Relaxed structures from a DFT study of the aqueous cleavage of the Al-As bond of AlCl2(H2O)-AsH2 (a cluster model of AlAs) by H3PO4; 3 further explicit waters

They can include metastable forms and fragments. Learned potentials proposed many of the starting structures.

The reactants' complex (1 Al, 1 As, 2 Cl, 13 H, 8 O and 1 P atoms, singlet), relaxed in B3LYP-D4 in a continuum of water:
26
pbc="F F F"
O -0.676 -1.214 -1.215
Al 0.303 -0.145 -2.341
Cl 0.918 -1.513 -3.916
Cl -1.209 1.23 -3.135
As 2.173 0.874 -1.149
O -2.199 1.032 2.928
P -1.122 0.543 1.873
O -1.863 -0.134 0.771
O -0.274 1.77 1.405
O -0.141 -0.344 2.691
O 0.611 -3.269 -0.175
O -1.212 3.216 -0.506
O 1.824 -1.378 1.473
H 0.668 -0.757 2.182
H -0.224 -2.035 -0.853
H 1.603 2.284 -1.121
H 3.018 1.123 -2.393
H -1.847 1.508 3.701
H -1.161 -0.777 -0.427
H -0.671 2.338 0.655
H 0.068 -3.944 0.264
H 1.174 -3.756 -0.8
H -2.129 3.488 -0.34
H -1.253 2.674 -1.318
H 2.159 -0.714 0.837
H 1.463 -2.101 0.909

The products' complex (1 Al, 1 As, 2 Cl, 13 H, 8 O and 1 P atoms, singlet), relaxed in B3LYP-D4 in a continuum of water:
26
pbc="F F F"
O -0.99 1.286 -1.826
Al -0.356 -0.406 -1.894
Cl -1.943 -1.76 -1.399
Cl 0.432 -0.734 -3.864
As 0.805 -3.244 1.711
O 0.925 -0.531 -0.706
P 1.848 0.351 0.16
O 2.654 1.368 -0.564
O 2.824 -0.653 0.904
O 0.953 1.055 1.247
O -2.472 1.805 0.196
O 0.931 2.992 -1.964
O -1.342 -0.038 1.921
H -2.193 1.131 0.859
H -0.275 2.018 -1.91
H -0.638 -3.043 2.149
H 0.433 -4.027 0.461
H 1.648 2.478 -1.514
H 0.114 0.58 1.533
H 2.361 -1.44 1.284
H 1.235 3.122 -2.876
H -1.608 1.528 -1.041
H -3.411 1.634 0.027
H 1.01 -4.485 2.567
H -1.403 -0.975 1.669
H -1.543 -0.014 2.87

An intermediate (1 Al, 1 As, 2 Cl, 13 H, 8 O and 1 P atoms, singlet), relaxed in B3LYP-D4 in a continuum of water:
26
pbc="F F F"
O -1.248 0.027 -3.374
Al 0.608 1.615 0.832
Cl 1.458 2.843 -0.781
Cl -0.328 2.999 2.262
As 2.274 0.096 1.767
O -2.593 -0.543 1.222
P -1.559 -0.553 0.047
O -0.61 -1.766 0.38
O -2.299 -0.726 -1.247
O -0.726 0.738 0.064
O -1.595 0.176 3.513
O 1.18 0.236 -2.811
O 1.64 -1.784 -0.998
H -0.217 0.145 -3.149
H -1.602 0.897 -3.628
H 3.008 1.166 2.569
H 1.402 -0.33 2.943
H -2.212 -0.294 2.132
H 1.388 -0.504 -2.187
H -1.724 -0.275 -2.48
H 1.97 -2.633 -1.336
H -1.259 1.078 3.354
H 1.319 1.05 -2.29
H -0.797 -0.347 3.698
H 0.231 -1.824 -0.169
H 2.292 -1.487 -0.334

An intermediate (1 Al, 1 As, 2 Cl, 13 H, 8 O and 1 P atoms, singlet), relaxed in B3LYP-D4 in a continuum of water:
26
pbc="F F F"
O 0.413 -2.61 -0.285
Al 0.557 0.744 1.695
Cl -0.323 2.297 2.977
Cl 0.321 -1.156 2.76
As 2.847 1.089 0.938
O -3.008 0.772 -0.036
P -1.667 0.205 -0.559
O -1.747 -1.343 -0.518
O -1.587 0.724 -2.012
O -0.473 0.693 0.247
O -3.278 0.9 2.496
O 0.493 0.193 -3.327
O 2.223 -1.095 -1.654
H -0.846 -1.874 -0.445
H 0.648 -2.498 0.653
H 2.749 2.606 0.835
H 3.485 1.107 2.32
H -3.135 0.791 0.988
H 0.918 1.01 -3.633
H -0.719 0.501 -2.554
H 2.963 -1.551 -2.087
H -2.46 1.327 2.818
H 1.16 -0.249 -2.741
H -3.282 0.022 2.911
H 1.112 -2.115 -0.785
H 2.635 -0.491 -1.002

An intermediate (1 Al, 1 As, 2 Cl, 13 H, 8 O and 1 P atoms, singlet), relaxed in B3LYP-D4 in a continuum of water:
26
pbc="F F F"
O -1.066 1.817 0.692
Al -1.372 -0.037 0.183
Cl -3.501 0.138 0.958
Cl -1.488 -2.342 -0.181
As -0.569 -0.627 2.722
O 2.794 0.103 0.359
P 1.732 -0.61 -0.396
O 2.058 -0.703 -1.964
O 1.614 -2.107 0.125
O 0.356 0.019 -0.394
O -1.919 0.434 -1.588
O -0.306 -0.271 -3.517
O 1.393 2.259 1.525
H -1.686 2.218 1.322
H -0.127 2.03 1.004
H -0.751 0.427 3.789
H 0.869 -0.981 3.018
H 1.771 3.094 1.209
H 2.949 -1.018 -2.195
H 0.705 -2.473 -0.007
H -1.321 0.145 -2.355
H -2.841 0.285 -1.849
H -0.585 -1.092 -3.951
H 0.551 -0.484 -3.094
H -1.225 -1.779 3.446
H 1.965 1.553 1.141

An intermediate (1 Al, 1 As, 2 Cl, 13 H, 8 O and 1 P atoms, singlet), relaxed in B3LYP-D4 in a continuum of water:
26
pbc="F F F"
O -1.876 0.169 1.128
Al 0.032 0.237 1.46
Cl -0.404 0.335 3.68
Cl 2.283 0.575 1.653
As -0.187 2.89 1.169
O 0.249 0.138 -0.507
P -0.72 0.331 -1.824
O 0.005 1.48 -2.663
O -1.997 0.91 -1.305
O -0.704 -0.967 -2.56
O 0.154 -1.667 1.439
O -0.476 -2.976 -0.704
O 2.404 -1.05 -1.13
H -2.128 0.511 0.208
H -2.438 0.612 1.784
H -1.547 3.545 1.143
H 0.475 3.771 2.199
H 2.956 -0.928 -0.337
H 0.749 1.17 -3.209
H 1.129 -0.352 -0.764
H -0.095 -2.194 0.6
H -0.188 -2.147 2.21
H 0.23 -3.586 -0.969
H -0.55 -2.318 -1.441
H 0.393 3.517 -0.075
H 2.248 -2.007 -1.186

An intermediate (1 Al, 1 As, 2 Cl, 13 H, 8 O and 1 P atoms, singlet), relaxed in B3LYP-D4 in a continuum of water:
26
pbc="F F F"
O -0.203 -1.621 1.421
Al 1.066 -0.233 0.956
Cl 2.492 -1.084 2.495
Cl 2.337 1.601 0.468
As -0.205 1.284 2.764
O -0.279 0.396 -0.349
P -1.886 0.163 -0.612
O -2.48 1.644 -0.62
O -2.035 -0.379 -1.991
O -2.377 -0.613 0.572
O 1.758 -1.294 -0.474
O 0.814 1.503 -2.351
O 0.189 -1.96 -2.432
H -0.166 -1.939 2.337
H -1.161 -1.361 1.212
H 0.612 2.194 3.647
H -1.196 2.297 2.244
H -0.631 -1.408 -2.372
H -2.469 2.084 0.249
H 1.008 0.838 -3.032
H 2.301 -2.062 -0.238
H 1.15 -1.563 -1.248
H 0.169 0.847 -1.173
H 1.682 1.773 -2.003
H -1.067 0.644 3.825
H 0.578 -1.753 -3.296

An intermediate (1 Al, 1 As, 2 Cl, 13 H, 8 O and 1 P atoms, singlet), relaxed in B3LYP-D4 in a continuum of water:
26
pbc="F F F"
O 1.847 -0.49 1.02
Al 1.509 1.124 0.088
Cl 1.827 0.289 -1.93
Cl 3.171 2.207 0.978
As 0.725 3.428 -1.16
O -2.018 -1.805 -0.53
P -0.766 -2.58 -0.263
O -1.062 -4.149 -0.205
O 0.233 -2.504 -1.518
O 0.001 -2.261 1.001
O -0.163 1.194 0.79
O -2.124 0.851 -0.8
O -0.988 -0.373 2.664
H 2.727 -0.899 0.99
H 1.145 -1.238 0.995
H -0.481 3.399 -2.068
H 0.352 4.631 -0.328
H -0.71 -1.196 2.189
H -1.697 -4.463 -0.871
H 0.641 -1.624 -1.661
H -0.956 1.152 0.132
H -0.434 0.618 1.589
H -1.893 1.093 -1.71
H -2.112 -0.145 -0.774
H 1.696 4.099 -2.102
H -0.471 -0.359 3.484

An intermediate (1 Al, 1 As, 2 Cl, 13 H, 8 O and 1 P atoms, singlet), relaxed in B3LYP-D4 in a continuum of water:
26
pbc="F F F"
O -0.372 -1.852 0.316
Al 1.116 -0.844 0.987
Cl 2.664 -2.006 -0.195
Cl 1.253 -2.072 2.901
As 3.11 0.711 1.895
O -3.816 1.584 -0.565
P -2.425 0.819 -0.716
O -2.146 0.939 -2.282
O -1.409 1.631 0.057
O -2.54 -0.628 -0.316
O 0.936 0.4 -0.474
O 0.136 -0.421 -2.897
O -0.08 0.395 1.932
H -0.598 -2.671 0.784
H -1.246 -1.374 0.08
H 2.889 1.623 3.079
H 4.356 0.013 2.385
H -0.563 0.031 2.69
H -1.34 0.436 -2.577
H 0.624 -0.13 -3.685
H 0.801 0.011 -1.38
H 0.187 1.045 -0.375
H -4.579 1.124 -0.955
H 0.006 -1.376 -3.012
H 3.767 1.704 0.966
H -0.73 0.908 1.359

An intermediate (1 Al, 1 As, 2 Cl, 13 H, 8 O and 1 P atoms, singlet), relaxed in B3LYP-D4 in a continuum of water:
26
pbc="F F F"
O -0.209 -0.397 -1.406
Al -1.867 -0.063 -0.531
Cl -3.757 0.262 0.704
Cl -2.942 -0.55 -2.484
As -1.988 -2.712 0.059
O 3.421 -0.802 1.767
P 2.599 -0.076 0.6
O 2.02 -1.074 -0.36
O 3.773 0.686 -0.163
O 1.614 0.905 1.195
O -0.843 0.084 1.095
O 0.603 2.889 -0.375
O -1.674 1.801 -0.93
H 1.151 2.984 -1.169
H 0.671 -0.694 -0.975
H -3.291 -3.447 -0.149
H -1.085 -3.669 -0.685
H -1.695 -3.193 1.462
H -0.259 -0.778 -2.297
H 4.19 1.406 0.342
H -1.321 0.412 1.872
H 0.113 0.42 1.145
H 2.865 -1.244 2.433
H 1.062 2.212 0.182
H -0.777 2.246 -0.725
H -2.373 2.392 -0.606

The products' complex (1 Al, 1 As, 2 Cl, 13 H, 8 O and 1 P atoms, singlet), relaxed in B3LYP-D4 in a continuum of water:
26
pbc="F F F"
O -1.15 1.687 1.737
Al -0.653 1.354 -0.082
Cl -1.869 3.172 -0.754
Cl -2.414 -0.164 -0.398
As 0.312 -1.964 -3.188
O 0.542 0.059 0.407
P 0.832 -1.372 0.83
O 1.055 -1.587 2.287
O 2.144 -1.875 0.084
O -0.331 -2.293 0.257
O 0.895 2.596 0.149
O -0.436 0.16 3.699
O -0.06 1.127 -1.932
H -2.044 2.015 1.923
H 0.701 3.514 0.403
H 0.471 -2.228 -4.678
H 1.351 -2.995 -2.776
H 0.157 -0.512 3.269
H -1.123 -1.764 -0.025
H 2.104 -1.821 -0.887
H -0.87 1.079 2.506
H 0.127 0.643 4.323
H 1.594 2.28 0.746
H -0.866 -2.908 -3.018
H -0.576 1.585 -2.616
H 0.107 0.211 -2.267

A reactant or product on its own (9 H, 7 O and 1 P atoms, singlet), relaxed in B3LYP-D4 in a continuum of water:
17
pbc="F F F"
O -1.298 0.448 1.212
O 0.466 2.279 0.754
O 0.295 -1.624 1.657
O -0.211 -0.864 -3.31
P -0.182 -0.51 -1.867
O -1.481 -0.134 -1.185
O 0.523 -1.708 -1.08
O 0.778 0.774 -1.603
H -0.657 1.24 1.162
H -1.448 0.199 0.178
H -0.745 -0.317 1.551
H 0.672 1.899 -0.129
H -0.079 -2.435 2.039
H 1.117 -1.46 2.15
H 0.125 3.171 0.58
H 0.468 -1.664 -0.09
H 1.656 0.706 -2.017

A reactant or product on its own (1 Al, 2 Cl, 4 H, 5 O and 1 P atoms, singlet), relaxed in B3LYP-D4 in a continuum of water:
13
pbc="F F F"
O -0.087 1.156 -1.351
P 0.06 -0.327 -1.296
O 1.375 -0.888 -1.971
O -1.075 -1.001 -2.155
O 0.004 -0.873 0.148
Al -0.162 -0.115 1.732
O -0.474 1.605 1.162
Cl -1.864 -0.841 2.792
Cl 1.641 -0.215 2.869
H 2.209 -0.648 -1.528
H -1.069 -1.974 -2.197
H -0.332 1.703 0.161
H -0.225 2.418 1.634
